Calculations on calcium titanium oxide in R3c with r²SCAN, of the electrons alone, at long wavelengths yield a refractive index anisotropy (Δn) of 0.089 and an optical refractive index of 2.285. In experiments on CaTiO3 (perovskite, Pnma), the size of the birefringence is 0.017 (at 589 nm). In experiments on CaTiO3 (perovskite, orthorhombic, Pnma), the refractive index is 2.38 (at 589 nm).

Calculations on Li1 Mg1 Na1 O4 in Imma with r²SCANh, of the electrons alone, at long wavelengths yield a refractive index anisotropy (Δn) of 0.083 and an optical refractive index of 1.573.

With r²SCAN+U, of the electrons alone, at long wavelengths, we obtain for WMoO6 in P21/c a refractive index anisotropy (Δn) of 0.372 and an optical refractive index of 2.315.

With r²SCANh, of the electrons alone, at long wavelengths, we obtain for Al1 Au2 Ga1 S4 in P2/m a refractive index anisotropy (Δn) of 0.327 and an optical refractive index of 2.675.

With r²SCAN, of the electrons alone, at long wavelengths, we obtain for O11 Sc2 Si4 in C2/c a refractive index anisotropy (Δn) of 0.055 and an optical refractive index of 1.762.

With r²SCANh, of the electrons alone, at long wavelengths, we obtain for tantalum borate in I41/amd a refractive index anisotropy (Δn) of 0.012 and an optical refractive index of 2.136.

Calculations on Li2Sn2TeSe2 in R-3m with r²SCANh, of the electrons alone, at long wavelengths yield a refractive index anisotropy (Δn) of 0.655 and an optical refractive index of 3.546.

Calculations on La14 O45 Ti12 in P1 with r²SCANh, of the electrons alone, at long wavelengths yield a refractive index anisotropy (Δn) of 0.078 and an optical refractive index of 2.281.

Calculations on rubidium beryllium phosphate in Pna21 with r²SCAN, of the electrons alone, at long wavelengths yield a refractive index anisotropy (Δn) of 0.006 and an optical refractive index of 1.565.

Calculations on As2 Ga2 O1 Sr1 in Pmn21 with r²SCANh, of the electrons alone, at long wavelengths yield a refractive index anisotropy (Δn) of 0.427 and an optical refractive index of 2.709.

Calculations on B2 Mg1 O8 Si2 in Pnma with r²SCAN, of the electrons alone, at long wavelengths yield a refractive index anisotropy (Δn) of 0.007 and an optical refractive index of 1.637.

Calculations on La2GeP2O2 in P-4m2 with r²SCANh, of the electrons alone, at long wavelengths yield a refractive index anisotropy (Δn) of 0.380 and an optical refractive index of 2.887.